Task: estimate the r²SCAN with half a core hole result for an O atom (neighbours Zn at 1.99 Å (which has 3 O), Zn at 2.05 Å (3 O), In at 2.16 Å (5 O), In at 2.17 Å (5 O); 2.8 Å from the defect) at an O vacancy (charge 0; the missing O was bonded to 1 In and 3 Zn; nearest metals Zn at 1.6 Å, In at 1.6 Å, Zn at 2.3 Å, Zn at 3.0 Å and Zn at 3.1 Å) in a-InGaZnO4 (low density, 4.75 g/cc) (remark: such values missed their lab check; a learned potential made the glass; includes a lasting rearrangement of the glass).
Answer: O K-edge onset energy relative to that of the same atom in the defect-free cell 0.23 eV and O K-edge absorption centroid shift relative to the same atom without the defect 0.09 eV